{"compound": "C12H4I4Te2S4", "space_group": "P-1, no. 2", "method": "vdW-DF2", "enthalpy of formation [eV per atom]": 0.1}
{"compound": "Pb3ZrTi2O9 (lead zirconium titanium oxide)", "space_group": "Pm, no. 6", "system": "+2.4% axial strain in the [001] direction", "method": "B3LYP", "calculated direct band gap [eV]": 3.949}
{"compound": "YbNi2Ge2 (ytterbium nickel germanide)", "space_group": "I4/mmm, no. 139", "system": "+3% strain along [001], no Poisson relaxation", "method": "DFT (r2SCAN)", "avg. NN distance rNN [angstrom]": 2.502, "smallest first-neighbour distance of nickel [angstrom]": 2.345, "longest Ni bond length in the first coordination shell [angstrom]": 2.345}
{"compound": "intermetallic Ti3Al7", "space_group": "C2/m, no. 12", "system": "(001) biaxial strain, ε = -3.6%", "method": "EAM (force field)", "strain energy per atom [meV atom⁻¹]": 33.78, "⟨σ∥⟩ (tension positive) [GPa]": -9.327}
{"compound": "intermetallic AuPb", "space_group": "P6_3/mmc, no. 194", "system": "cell parameters taken from AuSn", "method": "HISS+SOC", "near-Fermi-level density of states (DOS, window half-width ≈ 0.2 eV) [states/eV per atom]": 0.275, "mean carrier speed at the Fermi energy [10⁵ m/s]": 12.87}
{"compound": "Cu6S5Se", "space_group": "R3m, no. 160", "method": "PET-OMAD-S (machine-learned potential)", "lowest optical-branch frequency at the BZ center (negative for an imaginary mode) [cm⁻¹]": 30.43}
{"compound": "intermetallic SrIn3", "space_group": "Pm-3m, no. 221", "method": "DFT (r2SCAN)", "enthalpy of formation [eV per atom]": -0.4}
{"compound": "intermetallic V2Al", "space_group": "Fmmm, no. 69", "method": "RPA@r2SCAN", "remark": "doubtful: it includes the strain energy of another functional's geometry", "total energy with respect to the I4/mmm structure [meV atom⁻¹]": 44.84}